Simulation summary

r²SCAN, from the optical spectrum run on GaCaGe (P63/mmc, hexagonal) finished: plasma energy of the free electrons = 2.24 eV
r²SCAN, from the optical spectrum run on Mn3GeC (I4/mcm, tetragonal) finished: plasma energy of the free electrons = 2.05 eV
r²SCAN+rVV10, from the optical spectrum run on HfGeS (P4/nmm, tetragonal) finished: plasma energy of the free electrons = 3.21 eV
r²SCAN, from the optical spectrum run on RhFe6Si (P4/mmm, tetragonal) finished: plasma energy of the free electrons = 5.08 eV
r²SCAN, from the optical spectrum run on Al9Ni4Sc11 (Cmmm, orthorhombic) finished: plasma energy of the free electrons = 2.74 eV
r²SCAN, from the optical spectrum run on Sc4GeSe3 (I4/mmm, tetragonal) finished: plasma energy of the free electrons = 4.20 eV
r²SCAN, from the optical spectrum run on HoGeSi (Cmcm, orthorhombic) finished: plasma energy of the free electrons = 5.42 eV
r²SCAN, from the optical spectrum run on ZrHf4C4 (I4/m, tetragonal) finished: plasma energy of the free electrons = 3.44 eV
r²SCAN, from the optical spectrum run on Ti3GaN2 (P63/mmc, hexagonal), wavelength: 633, thickness: 10 finished: plasma energy of the free electrons = 2.75 eV
r²SCAN, from the optical spectrum run on Au5Pd2Ba5 (C2/m, monoclinic) finished: plasma energy of the free electrons = 2.54 eV
r²SCAN, from the optical spectrum run on Nb5ZrC5 (C2/m, monoclinic) finished: plasma energy of the free electrons = 3.54 eV
r²SCAN, from the optical spectrum run on Al3Ni4Ge (R3, rhombohedral) finished: plasma energy of the free electrons = 4.08 eV
r²SCAN, from the optical spectrum run on SnPd5Te2 (Pbam, orthorhombic) finished: plasma energy of the free electrons = 4.27 eV
r²SCAN+rVV10, from the optical spectrum run on CoLaGe3 (I4mm, tetragonal) finished: plasma energy of the free electrons = 3.55 eV
r²SCAN, from the optical spectrum run on ZrMgLi (P4/nmm, tetragonal) finished: plasma energy of the free electrons = 3.87 eV
r²SCAN, from the optical spectrum run on Y3Ge4 (Cmcm, orthorhombic) finished: plasma energy of the free electrons = 3.08 eV